Calculated properties

According to r²SCAN, MnTl12 in Im-3 has an elastic constant C44 of 4.51 GPa, a largest spin moment on one atom of 4.651 μB, a Poisson's ratio (Hill average) of 0.425, a longitudinal speed of sound in a polycrystal of 1.870 km/s, a transverse speed of sound in a polycrystal of 0.677 km/s and an elastic Debye temperature of 74.43 K.

At the PET-OMAD-S+D3(BJ) (machine-learned potential) level, Mg4GeSiO8 in P3m1 shows an elastic constant C44 of 75.97 GPa, a Poisson's ratio (Hill average) of 0.263, a longitudinal speed of sound in a polycrystal of 7.704 km/s, a transverse speed of sound in a polycrystal of 4.371 km/s and an elastic Debye temperature of 660.6 K.

At the HSE06 level, Hf2MnPd in Fm-3m, #225 shows an elastic constant C44 of 69.55 GPa, a Poisson's ratio (Hill average) of 0.316, a longitudinal speed of sound in a polycrystal of 4.472 km/s, a transverse speed of sound in a polycrystal of 2.321 km/s and an elastic Debye temperature of 301.0 K.

According to MACE-MPA-0 (machine-learned potential), MgHg2ZnTe4 in R3m, #160 has an elastic constant C44 of 12.27 GPa, a Poisson's ratio (Hill average) of 0.320, a longitudinal speed of sound in a polycrystal of 3.029 km/s, a transverse speed of sound in a polycrystal of 1.559 km/s and an elastic Debye temperature of 159.4 K.

According to PET-OMAD-S (machine-learned potential), MgGa2PbN4 in I-42m has an elastic constant C44 of 89.40 GPa, a Poisson's ratio (Hill average) of 0.295, a longitudinal speed of sound in a polycrystal of 5.805 km/s, a transverse speed of sound in a polycrystal of 3.128 km/s and an elastic Debye temperature of 441.1 K.

At the PET-OMat-S (machine-learned potential) level, ZnSiN2 in R3m shows an elastic constant C44 of 77.27 GPa, a Poisson's ratio (Hill average) of 0.263, a longitudinal speed of sound in a polycrystal of 7.766 km/s, a transverse speed of sound in a polycrystal of 4.407 km/s and an elastic Debye temperature of 660.8 K.

At the Stillinger-Weber (force field) level, ordered CdSe0.125Te0.875 in P-42m, #111 shows an elastic constant C44 of 24.60 GPa, a Poisson's ratio (Hill average) of 0.294, a longitudinal speed of sound in a polycrystal of 3.499 km/s, a transverse speed of sound in a polycrystal of 1.890 km/s and an elastic Debye temperature of 195.5 K.

At the EAM (force field) level, ZrAuAg2 in I-4m2 (remark: doubtful: it relaxed to a cell whose proportions differ from the given one's by over 8%) shows an elastic constant C44 of 50.30 GPa, a Poisson's ratio (Hill average) of 0.404, a longitudinal speed of sound in a polycrystal of 3.639 km/s, a transverse speed of sound in a polycrystal of 1.459 km/s and an elastic Debye temperature of 185.7 K.

At the PET-OMat-S (machine-learned potential) level, V2GaC in R3m shows an elastic constant C44 of 131.8 GPa, a Poisson's ratio (Hill average) of 0.208, a longitudinal speed of sound in a polycrystal of 7.088 km/s, a transverse speed of sound in a polycrystal of 4.305 km/s and an elastic Debye temperature of 618.5 K.

At the MACE-MPA-0 (machine-learned potential) level, BaRhSnGe2 in I4mm, #107 shows an elastic constant C44 of 30.84 GPa, a Poisson's ratio (Hill average) of 0.313, a longitudinal speed of sound in a polycrystal of 3.966 km/s, a transverse speed of sound in a polycrystal of 2.070 km/s and an elastic Debye temperature of 240.1 K.

According to PET-OMAD-S (machine-learned potential), In2ScAlAs4 in R3m, #160 has an elastic constant C44 of 8.10 GPa, a Poisson's ratio (Hill average) of 0.378, a longitudinal speed of sound in a polycrystal of 4.094 km/s, a transverse speed of sound in a polycrystal of 1.815 km/s and an elastic Debye temperature of 204.1 K.

According to PBEsol, ScInS2 in R3m, #160 has an elastic constant C44 of 23.17 GPa, a Poisson's ratio (Hill average) of 0.264, a longitudinal speed of sound in a polycrystal of 4.601 km/s, a transverse speed of sound in a polycrystal of 2.607 km/s and an elastic Debye temperature of 310.2 K.

At the PET-OMAD-S (machine-learned potential) level, Pb2SnSe3 in P-3m1, #164 shows an elastic constant C44 of 41.66 GPa, a Poisson's ratio (Hill average) of 0.297, a longitudinal speed of sound in a polycrystal of 3.159 km/s, a transverse speed of sound in a polycrystal of 1.696 km/s and an elastic Debye temperature of 186.3 K.

According to PET-OMAD-S (machine-learned potential), CuPt-ordered GaP0.5As0.5 has an elastic constant C44 of 36.39 GPa, a Poisson's ratio (Hill average) of 0.259, a Vickers hardness (empirical estimate) of 6.193 GPa, a longitudinal speed of sound in a polycrystal of 5.145 km/s, a transverse speed of sound in a polycrystal of 2.934 km/s and an elastic Debye temperature of 349.8 K.

According to HSE06, V2Ru3Zn in P4/mmm, #123 has an elastic constant C44 of 125.1 GPa, a Poisson's ratio (Hill average) of 0.274, a longitudinal speed of sound in a polycrystal of 6.509 km/s, a transverse speed of sound in a polycrystal of 3.632 km/s and an elastic Debye temperature of 508.6 K.

At the PET-OMAD-S (machine-learned potential) level, LuInN2 in I41/amd shows an elastic constant C44 of 153.4 GPa, a Poisson's ratio (Hill average) of 0.197, a longitudinal speed of sound in a polycrystal of 5.367 km/s, a transverse speed of sound in a polycrystal of 3.296 km/s and an elastic Debye temperature of 463.8 K.